Calculations on La3Ge2Cl in Immm with r2SCAN yield a mean net atomic charge of La from Bader analysis of 1.53 e, a mean net atomic charge of Ge from Bader analysis of -1.85 e and a mean net atomic charge of Cl from Bader analysis of -0.90 e.
With r2SCAN + spin-orbit coupling, we obtain for La2NH3 in C2/m a SOC-induced valence-band spin splitting of 0.00 meV, a spin-splitting parameter α of the valence band of 0.00 eV Å, a magnitude of the conduction-band spin splitting of 0.00 meV and a spin-splitting parameter α of the conduction band of 0.00 eV Å.
Calculations on K2MgPu2Se6 in C2/m with r2SCAN+rVV10 yield a 3p orbital population per K atom (occupied states) of 6.0, an occupied K 3p band centre relative to the VBM of -13.34 eV, a 6d orbital population per Pu atom (occupied states) of 2.4, a 5f orbital population per Pu atom (occupied states) of 5.1, an occupied Pu 5f band centre relative to the VBM of -1.32 eV and a 4p orbital population per Se atom (occupied states) of 4.7.
With r2SCAN+U shifted to the HSE06 gap, we obtain for Mg30CoSnO32 in P4/mmm a refractive index in the long-wavelength limit of 1.78, a high-frequency dielectric constant ε∞ of 3.18, an index of refraction n for 589 nm light of 1.83, a birefringence Δn at long wavelengths of 0.050, a Δn at 589 nm of 0.082 and an optical absorption edge at 1 μm⁻¹ (direct transitions only) of 3.17 eV.
With r2SCAN, we obtain for palladium metaarsenate (PdAs2O6) in P-31m a size of the O NMR quadrupolar coupling CQ of 8.48 MHz and a highest zero-field quadrupole resonance frequency of the O nuclei of 2.47 MHz.
Calculations on UI2Br2 in C2/c with r2SCAN+rVV10 shifted to the HSE06 gap yield a refractive index in the long-wavelength limit of 2.08, a high-frequency dielectric constant ε∞ of 4.33, an index of refraction n for 589 nm light of 2.37, a birefringence Δn at long wavelengths of 0.199, a Δn at 589 nm of 0.325 and an optical absorption edge at 1 μm⁻¹ (direct transitions only) of 2.02 eV.
Calculations on Pb2ZrTiO6 in R3m with r2SCAN yield an incompressibility of 130 GPa. When PbZr0.5Ti0.5O3 (alloy) is measured, the bulk modulus is 76 GPa (ceramic, sample possibly porous).
Calculations on Sr3FeTiO7 in I4mm with r2SCAN+U yield a 3d orbital population per Fe atom (occupied states) of 5.6, a centroid of the occupied Fe 3d PDOS (EF = 0) of -6.27 eV, a 3d orbital population per Ti atom (occupied states) of 1.9, a centroid of the occupied Ti 3d PDOS (EF = 0) of -3.99 eV, a 2p orbital population per O atom (occupied states) of 5.1 and a centroid of the occupied O 2p PDOS (EF = 0) of -2.79 eV.
With r2SCAN, we obtain for NiRh4Si2 in R-3m a magnetic polarization J of 0.17 T and a DOS spin polarization at EF of -12 %.
With r2SCAN, we obtain for La4ZnGa3 in I4/mmm a 4s orbital population per Ga atom (occupied states) of 1.2, a centroid of the occupied Ga 4s PDOS (EF = 0) of -5.80 eV, a 4p orbital population per Ga atom (occupied states) of 2.0 and a centroid of the occupied Ga 4p PDOS (EF = 0) of -1.31 eV.
Calculations on YbVO3 in P-1 with r2SCAN+U yield an average Bader volume of Yb of 12.3 Å^3, an average Bader volume of V of 7.3 Å^3 and an average Bader volume of O of 11.7 Å^3.
With r2SCAN+rVV10, we obtain for Cs3AsO3 in P2_13 a size of the O NMR quadrupolar coupling CQ of 5.80 MHz and a highest zero-field quadrupole resonance frequency of the O nuclei of 1.74 MHz.
Calculations on VRh3Ga2 in P4/mmm with r2SCAN yield a shear modulus of 96.9 GPa, a Young's modulus (Y) of 253 GPa, a Poisson's ratio of 0.31, a mass density of 10.2 g/cm^3, a bulk modulus −V(∂P/∂V) of 216 GPa and an AU of 0.51.
With r2SCAN, we obtain for CoRu7 in P-6m2 a DOS at the Fermi level of 0.98 per eV per atom.
Calculations on Ca7Mg6Si14 in P6/mmm with r2SCAN yield a mean net atomic charge of Ca from Bader analysis of 1.38 e, a mean net atomic charge of Mg from Bader analysis of 1.52 e and a mean net atomic charge of Si from Bader analysis of -1.34 e.
With r2SCAN, we obtain for Sc2TeSe in P63/mmc a first-neighbor distance r(Sc–Se) of 2.70 Å and a first-neighbor distance r(Sc–Te) of 2.97 Å.
With r2SCAN, we obtain for ScPd2Al in P4/mmm an abs. cross section per particle volume (small sphere in water, 400–700 nm) of 27 μm²/μm³ and an abs. cross section per particle volume (small sphere in water, 700–1350 nm) of 5.7 μm²/μm³.
With r2SCAN, we obtain for Nb12Sn3Ge in Pmmm a calculated Eg of 0.0 eV.
With r2SCAN shifted to the HSE06 gap, we obtain for Li2NdErSe4 in P2/m (remark: 4f levels left out) a calculated absorption onset energy minus bandgap of 0.98 eV, an optical absorption edge at 10 μm⁻¹ (direct transitions only) of 3.33 eV, a 589 nm absorption coefficient due to k-conserving transitions of 0.00 per μm and a η_max of an ideal 0.5 μm thick solar cell (direct transitions only) of 4.6 %.
Calculations on Zr2NbGe in P4/mmm with r2SCAN yield an Im ε_inter at ħω = 3 eV of 17 and an Im ε_inter at ħω = 5 eV of 9.1.
With r2SCAN+U shifted to the HSE06 gap, we obtain for Ba2DyUO6 in I4/m a refractive index in the long-wavelength limit of 1.98, a high-frequency dielectric constant ε∞ of 3.94, an index of refraction n for 589 nm light of 2.02, a birefringence Δn at long wavelengths of 0.024, a Δn at 589 nm of 0.025 and a V-number of 38.
With r2SCAN, we obtain for Y4Ni3Ga16 in P4/mmm a first-neighbor distance r(Ni–Ga) of 2.41 Å, a shortest Ga–Ga bond length of 2.57 Å and a first-neighbor distance r(Y–Ga) of 2.98 Å.
Calculations on Sr3CaMg4 in P4/mmm with r2SCAN yield a C11 of 29.9 GPa, a C12 of 17.9 GPa, a C13 of 17.7 GPa, a C33 of 30.8 GPa, a C44 of 22.4 GPa and a C66 of 22.2 GPa.
Calculations on SrSn5Te6 in C2/m with r2SCAN+rVV10 yield a C46 of 22.3 GPa.
With r2SCAN, we obtain for CuV4Se8 in F-43m an incompressibility of 66 GPa.
Calculations on CaAuZn11 in C2/m with r2SCAN yield a bandwidth of hyperbolic dispersion of 0.00 eV and a mean interband ε″ (800–2500 nm) of 56.
With r2SCAN, we obtain for SrPt6B2 in P6/mmm a bulk resistivity times mean free path along the axis where the product is largest of 15.7 ×10⁻¹⁶ Ω m².
With r2SCAN, we obtain for Y3Mg2Ir2PtZn in Amm2 a Vzz at the Mg nucleus of -0.75 ×10²¹ V/m², an asymmetry parameter η of the Mg EFG tensor of 0.32, a size of the Mg NMR quadrupolar coupling CQ of 3.61 MHz, a highest zero-field quadrupole resonance frequency of the Mg nuclei of 1.06 MHz, a Vzz at the Zn nucleus of -1.97 ×10²¹ V/m² and an asymmetry parameter η of the Zn EFG tensor of 0.11.
Calculations on LiTl2NbS4 in Fddd with r2SCAN+rVV10 yield a Vzz at the Li nucleus of 0.039 ×10²¹ V/m², an asymmetry parameter η of the Li EFG tensor of 0.95, a size of the Li NMR quadrupolar coupling CQ of 0.038 MHz, a highest zero-field quadrupole resonance frequency of the Li nuclei of 0.022 MHz, a Vzz at the Tl nucleus of -5.84 ×10²¹ V/m² and an asymmetry parameter η of the Tl EFG tensor of 0.38.
With r2SCAN+U, we obtain for Sr2YMn2GaO7 in Ima2 a calculated minimum vertical gap between the valence and conduction bands of 1.41 eV.
With r2SCAN+rVV10, we obtain for KRaAsS4 in P2_1/m an energy above the convex hull of 2 meV per atom, a cohesive energy of 3.77 eV atom⁻¹, a mass density of 3.78 g/cm^3 and a ΔEf with SOC of -1.199 eV atom⁻¹.
With r2SCAN, we obtain for Y4Ta2Ge3C3 in C2/c an average Bader volume of Y of 15.0 Å^3, an average Bader volume of Ta of 14.5 Å^3, an average Bader volume of Ge of 25.9 Å^3 and an average Bader volume of C of 15.8 Å^3.